## CoMn2TeO6 [R3, rhombohedral]
r2SCAN+U results
ΔEf: -1.62 eV atom⁻¹

## orthorhombic PrCoO3
r2SCAN+U results
ΔEf: -2.48 eV atom⁻¹

## CrNiRh [Amm2, orthorhombic]
DFT (r2SCAN) results
calculated bandgap energy: 0.00 eV

## ZnP2O6 [Aea2, orthorhombic]
DFT (r2SCAN) results
net spin moment: 0.00 Bohr magnetons per atom